Calculated properties

Crystal  Space group  Case  Functional  Remark  Highest optical phonon frequency at Γ [cm⁻¹]
KBiO2  C2/c  +3% biaxial strain in the (010) plane, other dimensions held  GGA-PBEsol  without LO-TO splitting  511
rhombohedral Sn2Zn2SSe3  R3m, no. 160  -  GGA-PBEsol  without LO-TO splitting  278
tetragonal TaNb5Co2  I4/mmm, no. 139  -  r²SCAN  without LO-TO splitting  234
NaIrF6  R-3m  -  r²SCAN  without LO-TO splitting  670